Computed values

Crystal  Case  Method  Remark  Result
a shorted capacitor of tetragonal (P4mm) BaTiO3 (001) between RuO2-ended SrRuO3(001) electrodes  13 cation planes thick, ending in BaO, cubic perovskite SrRuO3 strained to fit the film, abrupt single-domain model  LDA on r2SCAN+rVV10 geometries  the same calculation in r2SCAN+rVV10 missed its lab check; sensitive to spin; a band edge may be pinned at the Fermi level; includes any change in the interface's bonding  electron barrier change ΔΦ_n upon polarization switching (away from the electrode minus toward it) 0.50 eV
W/o-Hf₀.₅Zr₀.₅O₂/W stack in short circuit ((001)-oriented Pca2_1 film, (110)-oriented metal)  8 cation planes thick, ordered alloy, bcc W strained to fit the film, abrupt single-domain model, polarization counted from cubic fluorite, with 1/6 O removed for each outermost cation at its top interface, at the bottom electrode  LDA on r2SCAN+rVV10 geometries  the same calculation in r2SCAN+rVV10 missed its lab check; includes any change in the interface's bonding  electron barrier change ΔΦ_n upon polarization switching (away from the electrode minus toward it) -0.25 eV
Pt/o-HfO₂/Pt stack in short circuit ((001)-oriented Pca2_1 film, (111)-oriented metal)  8 cation layers, mismatch taken up by straining the fcc Pt, abrupt interfaces, no domain walls, P = 0 taken at cubic fluorite  LDA on r2SCAN+rVV10 geometries  the same calculation in r2SCAN+rVV10 missed its lab check; the electrode is strained by up to 6.2%; an electrode reconstructed; includes any change in the interface's bonding  electron barrier change ΔΦ_n upon polarization switching (away from the electrode minus toward it) -0.22 eV
a shorted capacitor of wurtzite AlN (0001) between RuAl(110) electrodes  8 cation planes thick, CsCl-type RuAl strained to fit the film, abrupt single-domain model  PBEsol with a finer k-mesh on r2SCAN+rVV10 geometries  the same calculation in r2SCAN+rVV10 missed its lab check; the electrode is strained by up to 6.2%; an electrode reconstructed; includes any change in the interface's bonding  electron barrier change ΔΦ_n upon polarization switching (away from the electrode minus toward it) -0.29 eV
Ru/o-Hf₀.₅Zr₀.₅O₂/Ru stack in short circuit ((111)-oriented Pca2_1 film, (0001)-oriented metal)  6 cation planes thick, ordered alloy, hcp Ru strained to fit the film, abrupt single-domain model, polarization counted from cubic fluorite, with 1/2 H added for each outermost cation at its top interface, at the top electrode  RPBE on r2SCAN+rVV10 geometries  the same calculation in r2SCAN+rVV10 missed its lab check; includes any change in the interface's bonding  electron barrier change ΔΦ_n upon polarization switching (away from the electrode minus toward it) -0.04 eV
Mo/o-Hf₀.₅Zr₀.₅O₂/Mo stack in short circuit ((001)-oriented Pca2_1 film, (110)-oriented metal)  8 cation planes thick, ordered alloy, bcc Mo strained to fit the film, abrupt single-domain model, polarization counted from cubic fluorite, with Nb in place of all the outermost cations and 1/2 O added for each outermost cation at its top interface, at the top electrode  PBEsol on r2SCAN+rVV10 geometries  the same calculation in r2SCAN+rVV10 missed its lab check; includes any change in the interface's bonding  electron barrier change ΔΦ_n upon polarization switching (away from the electrode minus toward it) 0.41 eV
parallel-plate capacitor of wurtzite-type Al₀.₆₇Sc₀.₃₃N(0001) with both Al(111) plates grounded  8 cation planes thick, ordered alloy with zigzag chains of the rarer cation, fcc Al strained to fit the film, abrupt single-domain model, with 1/3 N removed for each outermost cation at its top interface, at the bottom electrode  RPBE on r2SCAN+rVV10 geometries  the same calculation in r2SCAN+rVV10 missed its lab check; an electrode reconstructed; includes any change in the interface's bonding  electron barrier change ΔΦ_n upon polarization switching (away from the electrode minus toward it) -0.23 eV
a shorted capacitor of wurtzite Al0.67Sc0.33N (0001) between Al-ended RuAl(001) electrodes  8 cation planes thick, ordered alloy with zigzag chains of the rarer cation, CsCl-type RuAl strained to fit the film, abrupt single-domain model  PBEsol on r2SCAN+rVV10 geometries  the same calculation in r2SCAN+rVV10 missed its lab check; the electrode is strained by up to 5.5%; includes any change in the interface's bonding  electron barrier change ΔΦ_n upon polarization switching (away from the electrode minus toward it) -0.07 eV
a shorted capacitor of tetragonal (P4mm) BaTiO3 (001) between Rh-ended RhAl(001) electrodes  17 cation planes thick, ending in TiO2, CsCl-type RhAl strained to fit the film, abrupt single-domain model  r2SCAN+rVV10  this method missed its lab check; the electrode is strained by up to 5.7%; carriers spilled into the film in r2SCAN+rVV10, so barriers and fields reflect a pinned band edge, not the interface; includes any change in the interface's bonding  electron barrier change ΔΦ_n upon polarization switching (away from the electrode minus toward it) 0.51 eV; Φ_n(P away from electrode) − Φ_n(P toward electrode), scaled to a thick film 0.65 eV; screening length λ_eff 0.084 Å
shorted ferroelectric capacitor with P4mm PbTiO₃(001) meeting the terminal Ir plane of IrAl(001) at both interfaces  16 cation planes thick, ending in TiO2 below and PbO above, CsCl-type IrAl strained to fit the film, abrupt single-domain model, at the top electrode  r2SCAN+rVV10  this method missed its lab check; the electrode is strained by up to 8.3%; carriers spilled into the film in r2SCAN+rVV10, so barriers and fields reflect a pinned band edge, not the interface; includes any change in the interface's bonding  electron barrier change ΔΦ_n upon polarization switching (away from the electrode minus toward it) -0.12 eV; Φ_n(P away from electrode) − Φ_n(P toward electrode), scaled to a thick film -0.13 eV; screening length λ_eff -0.006 Å
RhAl(110)/w-GaN(0001)/RhAl(110) heterostructure under short-circuit boundary conditions  film thickness 8 cation planes, CsCl-structured RhAl strained in-plane to match the film, atomically sharp interfaces, single-domain state  RPBE on r2SCAN+rVV10 geometries  the same calculation in r2SCAN+rVV10 missed its lab check; the electrode is strained by up to 7.4%; includes any change in the interface's bonding  electron barrier change ΔΦ_n upon polarization switching (away from the electrode minus toward it) -0.69 eV
a shorted capacitor of wurtzite AlN (0001) between Ti-ended TiN(111) electrodes  8 cation planes thick, rock-salt TiN strained to fit the film, abrupt single-domain model  TASK on r2SCAN+rVV10 geometries  the same calculation in r2SCAN+rVV10 missed its lab check; sensitive to spin; includes any change in the interface's bonding  electron barrier change ΔΦ_n upon polarization switching (away from the electrode minus toward it) -0.53 eV
tetragonal P4mm BaTiO₃(001) ferroelectric capacitor with Al(001) electrodes under short-circuit boundary conditions  17 cation planes thick, ending in TiO2, fcc Al strained to fit the film, abrupt single-domain model  LDA on r2SCAN+rVV10 geometries  the same calculation in r2SCAN+rVV10 missed its lab check; carriers spilled into the film in r2SCAN+rVV10, so barriers and fields reflect a pinned band edge, not the interface; includes any change in the interface's bonding  electron barrier change ΔΦ_n upon polarization switching (away from the electrode minus toward it) -0.02 eV
shorted parallel-plate capacitor made of (0001)-oriented WZ Al₀.₆₇Sc₀.₃₃N and (111)-oriented, hafnium-terminated HfN electrodes  8 cation layers, ordered alloy whose minority cations form zigzag chains, rocksalt HfN pseudomorphic to the film, single ferroelectric domain, abrupt junctions  TASK on r2SCAN+rVV10 geometries  the same calculation in r2SCAN+rVV10 missed its lab check; a band edge is near the Fermi level in r2SCAN+rVV10, so carriers may spill into the film; includes any change in the interface's bonding  electron barrier change ΔΦ_n upon polarization switching (away from the electrode minus toward it) 0.46 eV
parallel-plate capacitor of wurtzite-type Al₀.₆₇Sc₀.₃₃N(0001) with both Pt(111) plates grounded  8 cation planes thick, ordered alloy with zigzag chains of the rarer cation, fcc Pt strained to fit the film, abrupt single-domain model, with 1/3 N added for each outermost cation at its top interface, at the top electrode  PBEsol on r2SCAN+rVV10 geometries  the same calculation in r2SCAN+rVV10 missed its lab check; includes any change in the interface's bonding  electron barrier change ΔΦ_n upon polarization switching (away from the electrode minus toward it) 0.05 eV
a shorted capacitor of wurtzite AlN (0001) between W-ended WN(0001) electrodes  8 cation planes thick, NiAs-type WN strained to fit the film, abrupt single-domain model  spin-polarized r2SCAN+rVV10 on geometries relaxed without spin  the same calculation in r2SCAN+rVV10 missed its lab check; includes any change in the interface's bonding  electron barrier change ΔΦ_n upon polarization switching (away from the electrode minus toward it) -0.74 eV
a shorted capacitor of tetragonal (P4mm) KNbO3 (001) between TiN(001) electrodes  17 cation planes thick, ending in NbO2, rock-salt TiN strained to fit the film, abrupt single-domain model  PBEsol with a finer k-mesh on r2SCAN+rVV10 geometries  the same calculation in r2SCAN+rVV10 missed its lab check; the electrode is strained by up to 6.0%; sensitive to the k-mesh; carriers spilled into the film in r2SCAN+rVV10, so barriers and fields reflect a pinned band edge, not the interface; includes any change in the interface's bonding  electron barrier change ΔΦ_n upon polarization switching (away from the electrode minus toward it) 0.07 eV
wurtzite-structured AlN(0001) thin film with titanium (0001) top and bottom electrodes shorted together  8 cation planes thick, hcp Ti strained to fit the film, single domain  RPBE on r2SCAN+rVV10 geometries  the same calculation in r2SCAN+rVV10 missed its lab check; the electrode is strained by up to 5.9%; an interface reacted; includes any change in the interface's bonding  electron barrier change ΔΦ_n upon polarization switching (away from the electrode minus toward it) -1.02 eV
shorted parallel-plate capacitor made of (0001)-oriented WZ Al₀.₆₇Sc₀.₃₃N and (001)-oriented, cobalt-terminated CoAl electrodes  8-cation-plane alloy film, zigzag-chain minority-cation order, CsCl-type CoAl strained to match, abrupt contacts, single-domain state  PBEsol on r2SCAN+rVV10 geometries  the same calculation in r2SCAN+rVV10 missed its lab check; sensitive to spin; includes any change in the interface's bonding  electron barrier change ΔΦ_n upon polarization switching (away from the electrode minus toward it) 1.03 eV
shorted capacitor of wurtzite Al0.67Sc0.33N (0001) on Pt(111) and under Ti-ended TiN(111)  8 cation planes thick, ordered alloy with zigzag chains of the rarer cation, fcc Pt and rock-salt TiN strained to fit the film, abrupt single-domain model, at the bottom electrode  spin-polarized r2SCAN+rVV10 on geometries relaxed without spin  the same calculation in r2SCAN+rVV10 missed its lab check; the top electrode is strained by up to 5.6%; includes any change in the interface's bonding  electron barrier change ΔΦ_n upon polarization switching (away from the electrode minus toward it) -0.37 eV
a shorted capacitor of tetragonal (P4mm) PbTiO3 (001) between RuO2-ended SrRuO3(001) electrodes  17 cation planes thick, ending in PbO, cubic perovskite SrRuO3 strained to fit the film, abrupt single-domain model, with Sr in place of all the outermost cations at its top interface, at the top electrode  PBEsol on r2SCAN+rVV10 geometries  the same calculation in r2SCAN+rVV10 missed its lab check; carriers spilled into the film in r2SCAN+rVV10, so barriers and fields reflect a pinned band edge, not the interface; sensitive to spin; a band edge is near the Fermi level in r2SCAN+rVV10, so carriers may spill into the film; includes any change in the interface's bonding  electron barrier change ΔΦ_n upon polarization switching (away from the electrode minus toward it) 1.62 eV
Ti/o-ZrO₂/Ti stack in short circuit ((001)-oriented Pca2_1 film, (0001)-oriented metal)  8-cation-plane film, Ti (hcp) strained to match, abrupt contacts, single-domain state, P vs. cubic fluorite  RPBE on r2SCAN+rVV10 geometries  the same calculation in r2SCAN+rVV10 missed its lab check; includes any change in the interface's bonding  electron barrier change ΔΦ_n upon polarization switching (away from the electrode minus toward it) 0.06 eV
shorted capacitor of wurtzite Al0.67Sc0.33N (0001) on Ti-ended TiN(111) and under Ru(0001)  8 cation planes thick, ordered alloy with zigzag chains of the rarer cation, rock-salt TiN and hcp Ru strained to fit the film, abrupt single-domain model, at the top electrode  RPBE on r2SCAN+rVV10 geometries  the same calculation in r2SCAN+rVV10 missed its lab check; the bottom electrode is strained by up to 5.6%; includes any change in the interface's bonding  electron barrier change ΔΦ_n upon polarization switching (away from the electrode minus toward it) -0.04 eV
shorted parallel-plate capacitor made of (0001)-oriented WZ Al₀.₆₇Sc₀.₃₃N and (111)-oriented, vanadium-terminated VN electrodes  8 cation layers, ordered alloy whose minority cations form zigzag chains, rocksalt VN pseudomorphic to the film, single ferroelectric domain, abrupt junctions  PBEsol with a finer k-mesh on r2SCAN+rVV10 geometries  the same calculation in r2SCAN+rVV10 missed its lab check; an electrode reconstructed; includes any change in the interface's bonding  electron barrier change ΔΦ_n upon polarization switching (away from the electrode minus toward it) -0.70 eV